1. K3In2I5 [I4/mmm]: PBEsol computed energy band gap 1.5 eV
2. CaH4O2Br2 [C2/m, No. 12]: evGW@r²SCAN computed energy band gap 8.8 eV